Simulation summary

crystal  space group  system  functional  remark  electron affinity [eV]
calcium metagermanate (CaGeO3)  R-3  (11-20) slab, d_slab = 5.2 Å  PBEsol  -  3.05
Cd4HgSe2Te3  R3m  (010) surface, 9.0 Å film  HSE06  -  3.91
NaHF2  Pnnm  (001) surface, 10.3 Å film  SCAN  -  1.13
(11-20)-oriented In4P3As surface  R3m  d_slab = 4.2 Å  r2SCAN  -  3.50
HfS2Cl2  C2/m  sheet, 2 layers  r²SCAN+D3(BJ)  -  4.21
(110)-oriented FeRbCs2F6 surface  Fm-3m  d_slab = 9.7 Å  r²SCAN+rVV10  -  3.58
K2NiF4-type Ca2SiO4  I4/mmm  (001) surface, 5.8 Å film  PBEsol  -  0.99
Pt3Se4Te2  -  sheet  PBEsol+SOC  doubtful  4.03
(100)-oriented PtSrBaO3 surface  C2/m  d_slab = 19.4 Å  HSE06  -  0.86
Bi3SbSe6  P21/m  (010) surface, 8.2 Å film  r2SCAN  -  3.85
carborundum (SiC)  -  P_Si in a sheet, 6.25% P doping  r2SCAN  -  2.65
Cs6AlSb3  P21/m  (010) surface, 12.9 Å film  BEEF-vdW  -  2.47
(001)-oriented InMoO4 surface  P2_1/c  d_slab = 3.6 Å  r2SCAN  -  4.41
(110)-oriented BeGeN2 surface  I-42d  d_slab = 7.4 Å  PBEsol  -  4.14
(010)-oriented In3AsS3 surface  Cm  d_slab = 6.1 Å  PBEsol  -  4.50
(010)-oriented Cd2Mg2STe3 surface  Cm  d_slab = 6.7 Å  r²SCAN+D4  -  3.36
(11-20)-oriented NiPtHf2Si2 surface  R3m  d_slab = 10.4 Å  LDA  -  4.29
barium metatantalate (BaTa2O6)  C2/m  (010) slab, d_slab = 7.8 Å  SG4  -  2.23
(110)-oriented BaKSb surface  F-43m  d_slab = 8.6 Å  HSE06  -  2.21
(010)-oriented HgCd4S4Te surface  Cm  d_slab = 8.4 Å  LDA  -  4.40
(100)-oriented AuCs3Ge4 surface  Pmmn  d_slab = 10.7 Å  vdW-DF3-opt1  -  2.52
hafnium(IV) selenide (HfSe2)  R-3m  sheet, 2-layer-thick film  SCAN+rVV10  -  5.03
calcium magnesium dioxide (CaMgO2)  -  (010) film, ~9 Å thick  HSEsol  -  1.03
(100)-oriented Ga5As2Sb3 surface  I-4m2  d_slab = 6.3 Å  PBEsol  -  4.57